DFT results

DFT-HSE06 run on Al2CuCo in Fm-3m, #225, neutral aluminum-on-copper antisite defect (Al_Cu), 32-atom simulation cell, with respect to the elemental phases (remark: doubtful: it includes the strain energy of another functional's geometry) finished: formation energy = 0.59 eV
SevenNet-0+D3(BJ) (machine-learned potential) run on Ti4Pb3SrO12 in Amm2, #38, neutral oxygen interstitial (O_i), 40-atom simulation cell, with respect to the elemental phases finished: formation energy = 1.45 eV
PBEsol+D3(BJ) run on BaBiBO4 (barium bismuth oxyborate) in P-1, #2, neutral missing oxygen atom (v_O) (site 1 of 3), 28-atom simulation cell, with respect to the elemental phases (remark: doubtful: it includes the strain energy of another functional's geometry) finished: formation energy = 5.76 eV
DFT-PBEsol run on Ni3RuY4 in P4/mmm, #123, neutral ruthenium-on-nickel antisite defect (Ru_Ni) (site 1 of 2), 32-atom simulation cell, with respect to the elemental phases finished: formation energy = 0.14 eV
BEEF-vdW run on SnMg4Sr2Ge3 in P-4m2, #115, neutral missing magnesium atom (v_Mg) (site 2 of 3), 30-atom simulation cell, with respect to the elemental phases (remark: doubtful: it includes the strain energy of another functional's geometry) finished: formation energy = 1.82 eV
BEEF-vdW run on HgTl2SiSe4 in I-42m, #121, neutral silicon-on-mercury antisite defect (Si_Hg), 32-atom simulation cell, with respect to the elemental phases (remark: doubtful: it includes the strain energy of another functional's geometry) finished: formation energy = 0.56 eV
DFT-r2SCAN run on MgZr4InC2 in P-6m2, neutral Mg-on-Zr antisite (site 2 of 2), 32-atom cell, from the pure elements finished: formation energy = 1.73 eV
SevenNet-l3i5 (machine-learned potential) run on MgZnO2 in Cm, neutral Mg vacancy (site 1 of 3), 36-atom cell, from the pure elements finished: formation energy = 7.88 eV
DFT-HSE06 run on TaTiSb in I4/mmm, #139, neutral missing titanium atom (v_Ti), 30-atom simulation cell, with respect to the elemental phases (remark: doubtful: it includes the strain energy of another functional's geometry) finished: formation energy = 1.39 eV
mBEEF run on Al4RhMg2Ge2 in C2/m, #12, neutral rhodium interstitial (Rh_i), 36-atom simulation cell, with respect to the elemental phases (remark: doubtful: it includes the strain energy of another functional's geometry) finished: formation energy = -1.96 eV
MACE-MPA-0 (machine-learned potential) run on B2 AlY, neutral aluminum-on-yttrium antisite defect (Al_Y), 32-atom cell, Al-rich growth conditions finished: formation energy = 0.31 eV
PET-OMat-S (machine-learned potential) run on CuAuBa in P-6m2, #187, neutral missing gold atom (v_Au), 24-atom simulation cell, with respect to the elemental phases finished: formation energy = 1.54 eV
SevenNet-0 (machine-learned potential) run on Zn2In3AlO8 in R-3m, neutral O vacancy (next to 3 In and 1 Zn), 28-atom cell, from the pure elements finished: formation energy = 4.31 eV
MACE-MPA-0 (machine-learned potential) run on Mn3Si2Te6 (manganese silicon telluride) in P-31c, #163, neutral tellurium-on-silicon antisite defect (Te_Si), 44-atom simulation cell, with respect to the elemental phases (remark: not the ground state) finished: formation energy = 0.93 eV
PET-MAD-S 1.6 (machine-learned potential) run on Fr2Se3 in Cc, #9, neutral helium interstitial (He_i), 30-atom cell, Se-rich growth conditions finished: formation energy = 0.32 eV
r2SCAN+rVV10 run on PtFeRuNb in Pmmm, #47, neutral ruthenium-on-niobium antisite defect (Ru_Nb), 32-atom simulation cell, with respect to the elemental phases (remark: doubtful: it includes the strain energy of another functional's geometry) finished: formation energy = 2.18 eV
rVV10 run on GaMn2W in Fm-3m, #225, neutral missing gallium atom (v_Ga), 32-atom simulation cell, with respect to the elemental phases finished: formation energy = 2.96 eV
DFT-r2SCAN run on Ta5VCN5 in P3m1, neutral C-on-N antisite (site 1 of 5), 48-atom cell, from the pure elements finished: formation energy = 1.81 eV
r2SCAN+D4 run on ordered GaTe0.5Se0.5 in P-6m2, #187, neutral missing tellurium atom (v_Te), 32-atom simulation cell, with respect to the elemental phases (remark: doubtful: it includes the strain energy of another functional's geometry) finished: formation energy = 2.75 eV
OFR2 run on SnSc4C2Se in P-6m2, #187, neutral missing carbon atom (v_C), 32-atom simulation cell, with respect to the elemental phases (remark: doubtful: it includes the strain energy of another functional's geometry) finished: formation energy = 2.02 eV
DFT-r2SCAN run on ZrCu4Zn in F-43m, neutral Zr-on-Cu antisite, 24-atom cell, from the pure elements finished: formation energy = 2.32 eV
LAK run on Al6As5Sb in C222, neutral Al interstitial, 24-atom cell, from the pure elements (remark: doubtful: it includes the strain energy of another functional's geometry) finished: formation energy = 4.15 eV
DFT-r2SCAN run on MoTa7 in Im-3m, #229, neutral missing tantalum atom (v_Ta) (next to 2 Mo and 6 Ta), 32-atom cell, Ta-rich growth conditions finished: formation energy = 3.21 eV
vdW-DF-cx run on Zn3Zr2Sc in P4/mmm, #123, neutral missing zinc atom (v_Zn) (next to 4 Sc and 4 Zr), 24-atom simulation cell, with respect to the elemental phases (remark: doubtful: it includes the strain energy of another functional's geometry) finished: formation energy = 1.93 eV
r2SCAN+rVV10 run on AlCuCaBa in R3m, #160, neutral missing copper atom (v_Cu), 28-atom simulation cell, with respect to the elemental phases finished: formation energy = 0.93 eV
DFT-PBEsol run on MoTa2N3 in P-62m, #189, neutral tantalum-on-molybdenum antisite defect (Ta_Mo), 36-atom simulation cell, with respect to the elemental phases (remark: doubtful: the cell isn't fully relaxed) finished: formation energy = -1.83 eV
r2SCAN+SOC run on Y6BiP2Te3 in P-1, neutral H interstitial, 36-atom cell, from the pure elements (remark: doubtful: it includes the strain energy of another functional's geometry) finished: formation energy = 0.07 eV
r2SCAN-L run on InAg2Zr in Fm-3m, #225, neutral missing zirconium atom (v_Zr), 32-atom simulation cell, with respect to the elemental phases (remark: doubtful: it includes the strain energy of another functional's geometry) finished: formation energy = 0.05 eV
SevenNet-l3i5 (machine-learned potential) run on AlIn2PAs2 in P-3m1, #164, neutral indium-on-aluminum antisite defect (In_Al), 24-atom simulation cell, with respect to the elemental phases finished: formation energy = 0.65 eV
DFT-r2SCAN run on Pb3SSe2 in P-1, #2, neutral lead interstitial (Pb_i), 24-atom simulation cell, with respect to the elemental phases finished: formation energy = 2.74 eV
LAK run on InNaK2As2 in C2/c, #15, neutral indium-on-potassium antisite defect (In_K), 24-atom simulation cell, with respect to the elemental phases (remark: doubtful: it includes the strain energy of another functional's geometry) finished: formation energy = 1.33 eV
BEEF-vdW run on Rh9Nb2Sc in P4/mmm, #123, neutral niobium-on-scandium antisite defect (Nb_Sc), 48-atom simulation cell, with respect to the elemental phases (remark: doubtful: it includes the strain energy of another functional's geometry) finished: formation energy = 0.16 eV